DFT results

Calculations on aluminum substituting for tin (AlSn) (site 1 of 2) in MgCdSn2O6 in R3 (25% Al) with DFT-PBEsol yield a total spin moment m_s of the cell of 0.998 μ_B and a max. atomic spin moment m_s of 0.109 μ_B.